DFT results

Q: What does r²SCAN+rVV10 give for ZrY<sub>2</sub>K<sub>2</sub>S<sub>6</sub> [C2/m]?
A: The conduction-band effective mass along b is 0.51 m0, the m<sub>n</sub>* at 2° to the bc-plane normal is 0.82 m0 and the electron effective mass at 2° from the c axis is 1.6 m0.